formula; space group; system; theory; remark; result
Si2GeSn; Pmm2; [001] axis strained uniaxially by +3%; PET-OMAD-S (machine-learned potential); -; volume 24.1 Å³/atom
Al2ScLuO6; P4/mmm; -; MACE-MPA-0 (machine-learned potential); without LO-TO splitting; highest zone-center phonon frequency 844 cm-1